Cs2NpPu2Se6 in C2/m | HSE06 | calculated minimum direct energy gap: 1.88 eV
pyrochlore Pu2Zr2O7 | r²SCAN | calculated minimum direct energy gap: 0.81 eV | calculated band gap in the presence of spin-orbit coupling: 0.58 eV